Computed values

Within r²SCAN with HSE06 band edges, an interstitial Cu atom (Cu_i) in Ag2O3 (Fdd2) (chemical potentials set by the host's decomposition products) is found to have a formation energy with Fermi level in mid gap of 0.42 eV.
Within r²SCAN, HoNi2Ge2 (I4/mmm) is found to have a permittivity at 633 nm (ε1) of -0.51.
Within r²SCAN+rVV10, Cs8Br4Cl3 (C2/m) is found to have a hole mass (normal to the ab plane) of 2.4 m_e, a hole mass (along b) of 2.6 m_e and a hole mass (along a) of 2.6 m_e.
Within r²SCAN, Ti2Pd4In3 (C2/m) is found to have a formation energy of -0.50 eV/atom.
Within r²SCAN+rVV10, ThBi2 (P4/nmm) is found to have a lowest plasmon of 13.10 eV and a width of hyperbolic range of 0.00 eV.
K2PdPtO4 (Amm2) was studied in r²SCAN shifted to the HSE06 gap, where its refractive index at 589 nm equals 1.91.
Within r²SCAN with HSE06 band edges, S incorporated on the N sublattice (S_N) in Hf2ON2 (P1) (1a site at x = 0.5, y = 0.26, z = 0.03, growth conditions giving the lowest defect formation energy) is found to have a formation energy with Fermi level at valence band top (charge +1) of 0.27 eV and a formation energy with Fermi level at valence band top (charge -1) of 6.07 eV.
Ba2MgIn (Cmcm) was studied in r²SCAN, where its quadrupole coupling size (Mg) equals 8.19 MHz, its highest NQR line (Mg) equals 2.31 MHz, its field gradient Vzz (In) equals 3.69 ×10²¹ V/m², its field gradient's asymmetry (In) equals 0.57, its quadrupole coupling size (In) equals 68.8 MHz and its highest NQR line (In) equals 11.2 MHz.
Ni on Ge's site in Ag2HgGeTe2S2 (C2) was studied in HSE, where its transition level above valence band (-1/-2) equals 0.46 eV and its transition level below conduction band (-1/-2) equals 0.40 eV.
amorphous Ni61Zr27B12 was studied in r²SCAN (remark: a learned potential made the glass; the density missed its lab check), where its Young's modulus equals 118.257 GPa, its mean coordination by solid-angle shells equals 11.623 and its mean bond length by solid-angle shells equals 2.611 Å.
The 197Au Mössbauer spectrum of Pd14AuSb (Amm2) was studied in r²SCAN, where its quadrupole splitting (Au) equals 1.61 mm/s, its field gradient Vzz (Au) equals 15.0 ×10²¹ V/m² and its field gradient's asymmetry (Au) equals 0.24.
Within r²SCAN with HSE06 band edges, P on N's site in gamma-Si3N4 (Fd-3m) (remark: further charges may be stable) is found to have a transition level below conduction band (-1/-2) of 0.10 eV.
Within r²SCAN+rVV10 with HSE06 band edges, tetragonal TaAs(001) on tetragonal TmOI(001) (remark: this method failed a lab check: a barrier's change between two metals on one substrate; 4f levels left out) is found to have an electron barrier of 1.80 eV and a hole barrier of 2.21 eV.
Within r²SCAN+U, LaCoIrO6 (P312) is found to have a rms displacement at 298 K (La, c) of 0.069 Å, a rms displacement at 298 K (La, perpendicular to c) of 0.094 Å, a rms displacement at 298 K (Co, c) of 0.073 Å, a rms displacement at 298 K (Co, perpendicular to c) of 0.063 Å, a rms displacement at 298 K (Ir, c) of 0.070 Å and a rms displacement at 298 K (Ir, perpendicular to c) of 0.060 Å.
Within r²SCAN, simonite (TlHgAs3S6) is found to have a field gradient Vzz (Hg) of -50.5 ×10²¹ V/m², a field gradient's asymmetry (Hg) of 0.37, a quadrupole coupling size (Hg) of 473 MHz and a highest NQR line (Hg) of 242 MHz.
Al incorporated on the C sublattice (Al_C) in SiC (P3m1) (Wyckoff 1c, x = 2/3, y = 1/3, z = 0.95) was studied in r²SCAN with HSE06 band edges, where its unpaired electrons (charge +3) equals 2.
Cl on O's site in Ba4Sn3O10 (I4/mmm) (site 4e at 0 0 0.21, in the growth that favours it most) was studied in r²SCAN with HSE06 band edges (remark: further charges may be stable), where its formation energy with Fermi level at valence band top (charge +1) equals -1.25 eV and its formation energy with Fermi level at valence band top (charge 0) equals 1.86 eV.
Within r²SCAN with HSE06 band edges, Sr on W's site in SrWON2 (P1) (site 1a at 0.64 0.62 0.11, in equilibrium with the phases into which the crystal would decompose) is found to have a formation energy with Fermi level at valence band top (charge -4) of 10.31 eV.
Within r²SCAN+U+rVV10, Mo2SbO8 (C2/m) is found to have an electrons per atom (filled shells, O 2p) of 4.8 and a band centre from the valence band top (filled shells, O 2p) of -4.78 eV.
Within r²SCAN, U2PtSi2 (C2/m) is found to have a field gradient Vzz (Pt) of 13.3 ×10²¹ V/m² and a field gradient's asymmetry (Pt) of 0.10.
Within r²SCAN, La4CoIr (Cmmm) is found to have a quadrupole coupling size (Ir) of 375 MHz and a highest NQR line (Ir) of 194 MHz.
In experiments on Ni0.4Fe0.6 (alloy, Fm-3m), the magnetic anisotropy constant is 0.001 MJ/m³ (single crystal, 298 K, nominal composition). Within r²SCAN+SOC, Fe3Ni2 (Immm) is found to have a magnetic anisotropy constant of 0.061 MJ/m³, a magnetic anisotropy energy of 0.0044 meV per magnetic atom, a magnetic anisotropy field of 0.074 T, a magnetic hardness parameter of 0.13 and a bound on the energy product of 118 kJ/m³.
The Mössbauer hyperfine parameters of 197Au in Ba3Au2In7 (R-3m) was studied in r²SCAN, where its quadrupole splitting (Au) equals -1.22 mm/s, its field gradient Vzz (Au) equals -11.5 ×10²¹ V/m² and its field gradient's asymmetry (Au) equals 0.00.
HfNb2Au6 (R-3m) was studied in r²SCAN, where its quadrupole coupling size (Nb) equals 6.35 MHz, its highest NQR line (Nb) equals 1.06 MHz, its field gradient Vzz (Au) equals 17.4 ×10²¹ V/m², its field gradient's asymmetry (Au) equals 0.27, its quadrupole coupling size (Au) equals 230 MHz and its highest NQR line (Au) equals 116 MHz.